Simulation summary

Within LAK with a full core hole on r²SCAN geometries, an O atom (neighbours Ga at 1.85 Å (which has 4 O), Ga at 1.85 Å (4 O), Ga at 1.89 Å (5 O)) in amorphous Ga-Zn mixed oxide with a molar Ga-to-Zn ratio of 5:1 (undefected host, quenched structure no. 8, broadening width 1 eV, energies corrected to reproduce the experimental peak in ZnO) (remark: not checked against measurements; a learned potential made the glass) is found to have a peak cross-section of the O K-edge absorption (1st of 3 peaks) of 1.28 Mb, a peak cross-section of the O K-edge absorption (2nd of 3 peaks) of 0.98 Mb and a peak cross-section of the O K-edge absorption (3rd of 3 peaks) of 0.47 Mb.

An O atom (neighbours Zn at 1.97 Å (which has 4 O), Zn at 1.98 Å (4 O), Zn at 2.02 Å (4 O), In at 2.16 Å (6 O)) in amorphous In-Zn oxide (In:Zn = 1:2) (defect-free, quenched sample 3, 1 eV broadening, energy scale calibrated to ZnO's measured peak) was studied in r²SCAN with a full core hole (remark: not checked against measurements; a learned potential made the glass), where its peak cross-section of the O K-edge absorption (1st of 3 peaks) equals 1.05 Mb, its peak cross-section of the O K-edge absorption (2nd of 3 peaks) equals 0.90 Mb and its peak cross-section of the O K-edge absorption (3rd of 3 peaks) equals 0.37 Mb.